Formula, Space group, Case, Functional, Remark, Result
Rh7Pd, "Fm-3m, #225", "Zn_Pd, 1-in-4 replacement", GGA-PBEsol, -, substitution energy E_sub -0.77 eV
Ni3AuBi8, "R-3, #148", "(0001) face, thickness t = 7.5 Å", r²SCAN, "doubtful: the cells may differ in a second way, such as a distortion that only some of them made, so their differences needn't come from the stated change", WF 4.23 eV
half-Heusler VCoGe, -, -, SevenNet-l3i5 (machine-learned potential), -, average volume per atom 14.2 Å³ per atom
Ti2VMo5, "I4/mmm, #139", "neutral Vac_V, 32 atoms per supercell", GGA-PBEsol, -, "near-Fermi-level density of states (DOS, window half-width ≈ 0.4 eV) 0.983 states/eV per atom"
Hf3TiSe6Te2, "P2/m, #10", "neutral Ti_Te, 24 atoms per supercell", vdW-DF-cx, -, "near-Fermi-level density of states (DOS, window half-width ≈ 0.4 eV) 0.537 states/eV per atom"
RuCo2PtAl4, -, "(11-20)-oriented slab, roughly 8 Å in thickness, a {110} face of the cubic parent, outermost aluminum substituted with silicon", GAM, -, net spin moment 0.14 μB/atom
UPdIn, P-62m, "(10-10) surface, 12.4 Å film", GGA-PBEsol, -, mean NN distance 2.773 angstrom; height difference between the highest and lowest nuclei in the film 10.70 angstrom; shortest interatomic distance 2.718 angstrom
TlC4O2F2, "P-1, #2", "P_O (site 2 of 2), x_P = 12.5%", HSE06, -, computed HOMO-LUMO gap 1.071 eV; net spin magnetic moment per cell 1 Bohr magnetons; highest spin magnetic moment among all atomic sites 0.219 Bohr magnetons
NbMo3, "R-3m, #166", -, PET-MAD-S 1.6 (machine-learned potential), -, formation enthalpy -0.04 eV/atom
Pd2Ni6N, -, "(111)-oriented slab, roughly 8 angstroms thick, using the ordered phase's crystallographic axes, outermost nickel atoms replaced by copper", r²SCAN, doubtful, WF 4.94 eV
AgAu5Zn3Ga6, "C2/m, #12", distant dopant pair, WC, -, "near-Fermi-level density of states (DOS, window half-width ≈ 0.4 eV) 0.356 states/eV per atom"
CaAgCuSi2, "I-4m2, #119", -, PET-OMat-S (machine-learned potential), -, arithmetic mean of the Voigt and Reuss shear moduli 43.36 GPa; Young's modulus (Voigt–Reuss–Hill average) 110.8 GPa; C11 134.3 GPa; C12 37.76 GPa; C13 65.22 GPa; C33 147.8 GPa
HfNbCS, P-6m2, "(11-20) surface, 5.0 Å film", r²SCAN, -, WF 3.62 eV
MgW4Ir5, "P4/mmm, #123", "(1 1 0) face, thickness t = 3.9 Å", r2SCAN+D3(BJ), -, WF 4.64 eV
AlBAs2, R3m, "(11-20) surface, 5.5 Å film", r²SCAN, doubtful, WF 5.18 eV
MnFe2PdNi2, "P4mm, #99", -, HSE06, -, net spin moment 2.05 μB/atom
Y2Pd6B, "P4/mmm, #123", "neutral V_Pd (12-fold site), 36-atom simulation cell, with respect to the elemental phases", GAM, doubtful: it includes the strain energy of another functional's geometry, energy of formation 2.27 eV
Cd8S3O2SeTe2, "Pmm2, #25", -, GGA-PBEsol, doubtful: the cell and its end members may not have kept one structure, "E_mix (ref. Cd8S5SeTe2 and Cd8O5SeTe2, both Pmm2) 44.80 meV/atom"
BaTl2Cr2O8, "R-3m, #166", "neutral Tl_Cr, 26-atom simulation cell, with respect to the elemental phases", r²SCAN, doubtful, energy of formation 11.20 eV
TiTaNbIr, "F-43m, #216", -, HSE06, -, "near-Fermi-level density of states (DOS, window half-width ≈ 0.4 eV) 0.730 states/eV per atom"
Ag2PdF4, P21/c, "(010) surface, 8.7 Å film", GGA-PBEsol, -, surface energy γ 0.38 J/m2
YMnPt6, "P4/mmm, #123", "Zn_Pt (next to 4 Mn and 8 Pt), 1-in-24 replacement", GGA-PBEsol, doubtful, net spin magnetic moment per cell 16.43 Bohr magnetons
SrHfPd2, "P4/mmm, #123", -, GGA-PBEsol, -, lowest zone-center optical phonon frequency (negative if imaginary) 65.63 1/cm
barium metatitanate (BaTiO3), "P21/m, #11", "(0 0 1) face, thickness t = 12.6 Å", HSE06, -, surface energy γ 0.38 J/m2
Sc3PtC, "Imma, #74", "neutral Sc_Pt, 30 atoms per supercell", r2SCAN+SOC, -, "near-Fermi-level density of states (DOS, window half-width ≈ 0.4 eV) 0.722 states/eV per atom"
SO3, P21/c, "Cu substituting for S, 12.5% Cu", r2SCAN+rVV10, -, net spin magnetic moment per cell 3 Bohr magnetons; highest spin magnetic moment among all atomic sites 1.134 Bohr magnetons
Ba2SrAu6, "P6/mmm, #191", "(10-10) face, thickness t = 7.1 Å", HSE06, -, "near-Fermi-level density of states (DOS, window half-width ≈ 0.2 eV) 0.260 states/eV per atom"
MgIn2SnO6, "R3, #146", "neutral Xe_i, 40-atom simulation cell, with respect to the elemental phases", MACE-MPA-0 (machine-learned potential), -, energy of formation 8.26 eV
Nb6PtGa, "I4/mmm, #139", -, r2SCAN+SOC, -, computed E_g 0.00 eV
Mg4Zn3O7, "R-3m, #166", "Au_Zn (site 2 of 2), x_Au = 16.7%", GGA-PBEsol, doubtful: the result may have an error that comes from the set-up or the analysis, "doped-site bond distance d_avg, averaged over the 6 nearest neighbours 2.657 angstrom"
InAl4AsSb4, "Imm2, #44", -, HSE06, -, lattice parameter a 4.357 angstrom; b 21.68 angstrom; unit-cell edge length c 6.149 angstrom; density 4.488 g cm⁻³; mean NN distance 2.606 angstrom; average bond length from Sb to its 4 closest atoms 2.688 angstrom
Mn4Co3Ni, "I4/mmm, #139", "(1 0 0) face, thickness t = 8.0 Å", PET-OMat-S (machine-learned potential), -, surface energy γ 2.26 J/m2